r²SCAN shifted to the HSE06 gap predicts that Hf1 O8 P2 Sr1 (C2/m) has an onset of direct absorption at 1 per μm of 6.76 eV, a calculated onset above band gap of 0.13 eV, an onset of direct absorption at 10 per μm of 7.37 eV, a direct absorption at 589 nm of 0.00 per μm and an efficiency of an ideal solar cell 0.5 μm thick by direct absorption of 0.0 %.
r²SCAN+U shifted to the HSE06 gap predicts that La2CoSnO6 (lanthanum cobalt tin oxide) (C2/m) has an onset of direct absorption at 1 per μm of 4.81 eV, a calculated onset above band gap of 0.60 eV, an onset of direct absorption at 10 per μm of 5.36 eV, a direct absorption at 589 nm of 0.00 per μm and an efficiency of an ideal solar cell 0.5 μm thick by direct absorption of 0.0 %.
r²SCAN shifted to the HSE06 gap predicts that Cs2SrPuO4 (cesium strontium plutonium oxide) (P2/m) has an onset of direct absorption at 1 per μm of 3.11 eV, a calculated onset above band gap of 0.05 eV, an onset of direct absorption at 10 per μm of 4.88 eV, a direct absorption at 589 nm of 0.00 per μm and an efficiency of an ideal solar cell 0.5 μm thick by direct absorption of 2.9 %.
r²SCAN shifted to the HSE06 gap with spin–orbit coupling predicts that Cs2RbTlF4 (cesium rubidium thallium fluoride) (P2/m) has an onset of direct absorption at 1 per μm of 5.21 eV, a calculated onset above band gap of 0.15 eV, an onset of direct absorption at 10 per μm of 5.37 eV, a direct absorption at 589 nm of 0.00 per μm and an efficiency of an ideal solar cell 0.5 μm thick by direct absorption of 0.0 %.
r²SCAN shifted to the HSE06 gap with spin–orbit coupling predicts that NaBi(CO3)2 (C2/c) has an onset of direct absorption at 1 per μm of 4.66 eV, a calculated onset above band gap of 0.01 eV, an onset of direct absorption at 10 per μm of 4.69 eV, a direct absorption at 589 nm of 0.00 per μm and an efficiency of an ideal solar cell 0.5 μm thick by direct absorption of 0.0 %.
r²SCAN+rVV10 shifted to the HSE06 gap gives C5H5CuN3O6 (C2/c) an onset of direct absorption at 1 per μm of 3.74 eV, a calculated onset above band gap of 0.00 eV, an onset of direct absorption at 10 per μm of 4.76 eV, a direct absorption at 589 nm of 0.00 per μm and an efficiency of an ideal solar cell 0.5 μm thick by direct absorption of 0.3 %.
r²SCAN shifted to the HSE06 gap gives O2 Sc1 Se1 Tm1 (P21/m) (remark: 4f levels left out) an onset of direct absorption at 1 per μm of 3.79 eV, a calculated onset above band gap of 0.47 eV, an onset of direct absorption at 10 per μm of 4.36 eV, a direct absorption at 589 nm of 0.00 per μm and an efficiency of an ideal solar cell 0.5 μm thick by direct absorption of 0.2 %.
r²SCAN+U shifted to the HSE06 gap gives goethite (FeO(OH)) an onset of direct absorption at 1 per μm of 3.76 eV, a calculated onset above band gap of 0.44 eV, an onset of direct absorption at 10 per μm of 3.92 eV, a direct absorption at 589 nm of 0.00 per μm and an efficiency of an ideal solar cell 0.5 μm thick by direct absorption of 0.6 %.
r²SCAN shifted to the HSE06 gap gives As2 O7 Rb4 (C2) an onset of direct absorption at 1 per μm of 6.12 eV, a calculated onset above band gap of 0.67 eV, an onset of direct absorption at 10 per μm of 6.59 eV, a direct absorption at 589 nm of 0.00 per μm and an efficiency of an ideal solar cell 0.5 μm thick by direct absorption of 0.0 %.
r²SCAN shifted to the HSE06 gap predicts that As2 Fr3 O8 Y1 (P-3m1) has an onset of direct absorption at 1 per μm of 6.37 eV, a calculated onset above band gap of 0.82 eV, an onset of direct absorption at 10 per μm of 6.94 eV, a direct absorption at 589 nm of 0.00 per μm and an efficiency of an ideal solar cell 0.5 μm thick by direct absorption of 0.0 %.
r²SCAN shifted to the HSE06 gap predicts that LaPdSbO6 (P-31c) has an onset of direct absorption at 1 per μm of 3.69 eV, a calculated onset above band gap of 0.07 eV, an onset of direct absorption at 10 per μm of 3.89 eV, a direct absorption at 589 nm of 0.00 per μm and an efficiency of an ideal solar cell 0.5 μm thick by direct absorption of 0.6 %.
r²SCAN shifted to the HSE06 gap gives Al1 Li1 O1 S1 (Pmc21) an onset of direct absorption at 1 per μm of 5.94 eV, a calculated onset above band gap of 0.80 eV, an onset of direct absorption at 10 per μm of 6.26 eV, a direct absorption at 589 nm of 0.00 per μm and an efficiency of an ideal solar cell 0.5 μm thick by direct absorption of 0.0 %.